Relaxed structures from a DFT study of Co substituting for Al at the coincidence interface of Al3Sc(111) with Ti(0001)

They can include metastable forms and reference structures, such as a clean host or a free molecule. Learned potentials proposed many of the starting structures, and made any amorphous part.

A periodic cell (Al53CoSc18Ti48, net moment 1.8 μB), relaxed in r2SCAN with the first 24 atoms held:
120
Lattice="8.6688 5.0049 0 -8.6688 5.0049 0 -2.8896 1.6683 23.6332" pbc="T T T"
Ti -2.883 1.686 19.965
Ti -1.45 4.169 19.965
Ti -8.686 6.691 19.965
Ti -5.773 6.691 19.965
Ti -2.906 6.691 19.965
Ti 0.006 6.691 19.965
Ti 2.873 6.691 19.965
Ti -4.34 9.174 19.965
Ti 1.44 9.174 19.965
Ti -4.34 4.182 20.167
Ti 1.44 4.182 20.167
Ti -1.45 9.187 20.167
Al -2.848 3.321 22.355
Al -0.052 3.321 22.355
Al -10.119 5.904 22.355
Al -4.34 5.904 22.355
Al 1.44 5.904 22.355
Al -5.738 8.326 22.355
Al -2.941 8.326 22.355
Al 0.041 8.326 22.355
Al 2.838 8.326 22.355
Sc -7.229 5.851 22.47
Sc -1.45 5.851 22.47
Sc 4.329 5.851 22.47
Al 1.44 2.49 1.124
Al -8.66 5.023 1.128
Al -5.802 5.025 1.123
Al -2.88 5.025 1.127
Al -0.023 5.027 1.125
Al 2.903 5.027 1.125
Al 5.758 5.027 1.123
Sc -4.34 7.518 1.149
Al -1.45 7.498 1.125
Al 4.33 7.501 1.126
Sc -1.45 2.515 1.155
Sc 1.438 7.516 1.155
Al -1.449 0.845 3.517
Al -5.783 3.348 3.517
Al -0.011 3.347 3.53
Al 2.891 3.344 3.518
Al -2.885 3.351 3.527
Sc -7.231 5.846 3.496
Sc -1.447 5.849 3.504
Al -4.339 5.853 3.517
Al 1.438 5.857 3.53
Sc 4.332 5.855 3.497
Al -0.002 8.343 3.527
Al -2.895 8.351 3.518
Al -2.88 1.693 5.873
Al -0.007 1.683 5.878
Sc -4.334 4.187 5.895
Sc 1.448 4.178 5.884
Al 4.326 4.182 5.877
Al -5.784 6.69 5.878
Al -2.906 6.692 5.867
Al 2.881 6.686 5.879
Sc -1.449 9.183 5.895
Al 1.437 9.17 5.872
Al -1.409 4.218 5.956
Al -0.016 6.632 5.96
Sc -1.452 2.506 8.244
Al -2.824 5.017 8.239
Sc -4.342 7.524 8.231
Al -1.415 7.467 8.241
Sc 1.448 7.531 8.246
Al -4.334 2.539 8.26
Al 1.399 2.622 8.276
Al -5.749 5.016 8.258
Co 0.003 5.015 8.271
Al 2.771 5.004 8.276
Al 5.794 4.991 8.258
Al -0.02 10.009 8.26
Sc -1.424 5.841 10.529
Sc 4.336 5.846 10.534
Sc -7.218 5.853 10.534
Al 0.045 3.402 10.59
Al -4.322 5.804 10.642
Al 1.422 5.785 10.593
Al -2.843 8.367 10.64
Al -5.729 3.37 10.655
Al -2.938 3.376 10.652
Al 2.862 3.364 10.654
Al 7.23 5.798 10.656
Al -0.047 8.382 10.652
Ti -1.437 2.519 12.823
Ti -4.333 7.517 12.85
Ti 1.444 7.508 12.822
Ti -4.335 2.522 13.048
Ti -8.676 5.012 13.05
Ti -5.768 5.01 13.039
Ti -2.9 5.006 13.038
Ti 0.009 5.01 13.043
Ti 2.874 5.013 13.03
Ti -7.23 7.535 13.029
Ti -1.442 7.534 13.036
Ti -2.879 10.013 13.04
Ti -2.859 1.695 15.26
Ti -1.449 4.152 15.258
Ti -8.693 6.707 15.26
Ti -5.761 6.7 15.261
Ti -2.912 6.7 15.259
Ti 0.024 6.706 15.258
Ti 2.86 6.697 15.259
Ti -4.337 9.164 15.261
Ti 1.45 9.153 15.26
Ti -4.335 4.19 15.375
Ti 1.447 4.183 15.368
Ti -1.449 9.188 15.375
Ti -1.45 2.511 17.63
Ti -4.338 7.516 17.628
Ti 1.44 7.516 17.63
Ti -4.339 2.542 17.742
Ti -5.759 5 17.744
Ti -2.918 5.001 17.744
Ti 0.022 4.999 17.743
Ti 2.86 5 17.742
Ti -7.229 7.548 17.742
Ti -1.45 7.547 17.744
Ti -2.869 10.005 17.744
Ti -0.029 10.005 17.742

A periodic cell (Al53CoSc18Ti48, net moment 2 μB), relaxed in r2SCAN with the first 24 atoms held:
120
Lattice="8.6688 5.0049 0 -8.6688 5.0049 0 -2.8896 1.6683 23.6332" pbc="T T T"
Ti -2.883 1.686 19.965
Ti -1.45 4.169 19.965
Ti -8.686 6.691 19.965
Ti -5.773 6.691 19.965
Ti -2.906 6.691 19.965
Ti 0.006 6.691 19.965
Ti 2.873 6.691 19.965
Ti -4.34 9.174 19.965
Ti 1.44 9.174 19.965
Ti -4.34 4.182 20.167
Ti 1.44 4.182 20.167
Ti -1.45 9.187 20.167
Al -2.848 3.321 22.355
Al -0.052 3.321 22.355
Al -10.119 5.904 22.355
Al -4.34 5.904 22.355
Al 1.44 5.904 22.355
Al -5.738 8.326 22.355
Al -2.941 8.326 22.355
Al 0.041 8.326 22.355
Al 2.838 8.326 22.355
Sc -7.229 5.851 22.47
Sc -1.45 5.851 22.47
Sc 4.329 5.851 22.47
Al 1.438 2.493 1.124
Al -8.658 5.027 1.125
Al -5.803 5.027 1.125
Al -2.881 5.026 1.125
Al -0.023 5.027 1.124
Al 2.899 5.026 1.126
Al 5.756 5.027 1.125
Al -1.451 7.498 1.123
Al 4.328 7.497 1.123
Sc -1.452 2.514 1.151
Sc -4.341 7.519 1.152
Sc 1.438 7.519 1.151
Al -1.452 0.852 3.52
Al -5.79 3.347 3.521
Al -2.895 3.347 3.518
Al -0.011 3.349 3.522
Al 2.885 3.347 3.522
Sc -7.232 5.853 3.5
Al -4.343 5.856 3.52
Sc -1.453 5.853 3.495
Al 1.437 5.856 3.521
Sc 4.326 5.851 3.499
Al -2.9 8.353 3.521
Al -0.004 8.353 3.518
Al -2.889 1.685 5.878
Al -0.005 1.688 5.886
Al -7.23 4.177 5.879
Sc -4.343 4.181 5.898
Al -1.453 4.179 5.874
Sc 1.438 4.185 5.899
Al 4.328 4.181 5.888
Al -5.784 6.689 5.888
Al -2.904 6.692 5.881
Al -0.004 6.69 5.875
Al 2.879 6.683 5.886
Sc -1.448 9.194 5.897
Sc -1.445 2.524 8.247
Al -0.003 5.017 8.248
Sc 1.437 7.514 8.247
Al -4.344 2.53 8.266
Al 1.465 2.57 8.327
Al -8.685 5.018 8.267
Al -5.769 5.008 8.268
Al -2.921 5.011 8.269
Al 2.854 4.971 8.326
Al 5.791 5.011 8.267
Sc -4.347 7.526 8.255
Al -1.456 7.551 8.269
Sc -1.438 5.848 10.544
Al 0.127 3.391 10.648
Al 1.471 5.723 10.647
Sc 4.324 5.844 10.556
Sc -7.221 5.866 10.558
Al -5.733 3.383 10.653
Al -2.945 3.384 10.655
Al 7.218 5.794 10.653
Al -4.358 5.855 10.657
Al -2.907 8.373 10.657
Al -0.059 8.384 10.656
Co 2.856 3.37 10.793
Ti -1.426 2.518 12.818
Ti -4.357 7.529 12.838
Ti 1.449 7.498 12.819
Ti -4.338 2.528 13.046
Ti -5.763 5.007 13.038
Ti -2.899 5.018 13.045
Ti 0.028 4.999 13.027
Ti 2.894 5.001 13.025
Ti -7.212 7.52 13.029
Ti -1.452 7.525 13.044
Ti -2.875 10.009 13.038
Ti -0.015 10.017 13.046
Ti -2.86 1.693 15.258
Ti -1.439 4.153 15.255
Ti -8.69 6.701 15.258
Ti -5.761 6.692 15.271
Ti -2.911 6.697 15.268
Ti 0.024 6.693 15.257
Ti 2.864 6.694 15.257
Ti -4.332 9.165 15.269
Ti 1.449 9.153 15.258
Ti -4.332 4.182 15.38
Ti 1.455 4.177 15.366
Ti -1.443 9.185 15.38
Ti -1.45 2.51 17.628
Ti -4.338 7.515 17.634
Ti 1.441 7.516 17.628
Ti -4.338 2.538 17.743
Ti -5.757 4.996 17.743
Ti -2.916 4.998 17.744
Ti 0.023 4.997 17.74
Ti 2.86 4.998 17.745
Ti -7.228 7.548 17.746
Ti -1.448 7.546 17.745
Ti -2.865 10.005 17.743
Ti -0.025 10.005 17.743
